{"compound": "tetragonal CGe2Si5", "space_group": "I-42m", "method": "r²SCAN", "remark": "without LO-TO splitting", "highest-frequency Γ mode without LO–TO splitting [cm^-1]": 668}
{"compound": "tetragonal Fe2RuGa3 intermetallic", "space_group": "P4/mmm", "method": "SevenNet-l3i5 (machine-learned potential)", "C44 [GPa]": 54.28, "Poisson's ratio (Voigt–Reuss–Hill average)": 0.373, "longitudinal wave speed c_L in a polycrystal [km s⁻¹]": 4.870, "aggregate shear-wave velocity V_S [km s⁻¹]": 2.191, "Debye temperature (elastic) [K]": 315.4}